Simulation summary

* YIn5O9 (Cm): LDA mean electron effective mass 0.20 electron masses
* orthorhombic ZnCdMg2Se4 (Amm2, no. 38): r²SCAN-L formation energy -1.1 eV per atom
* In5Al3P5As3 (P3m1): PBEsol (remark: without LO-TO splitting) highest zone-center phonon frequency 427 cm⁻¹
* rhombohedral Cd5Mg2STe6 (R3m, no. 160), +1.2% biaxial strain in the (0001) plane: GW (G0W0 from r²SCAN) computed smallest direct gap 1.428 eV